Simulation summary

TiRhPtAu in Pmmm by PET-OMAD-S (machine-learned potential) => heat of formation -0.65 eV per atom
SrGaAlTe₄ in P4/nbm by r2SCAN+D3(BJ)-ATM => heat of formation -0.94 eV per atom